crystal	case	functional	PBEsol-calculated adhesion work with the ruthenium (0001) surface [J m-2]	wetting ratio Wad/2γ with Ru(0001) (PBEsol)
AlTa3C2 MAX phase	partner: Ru(0001)	PBEsol	5.49	0.92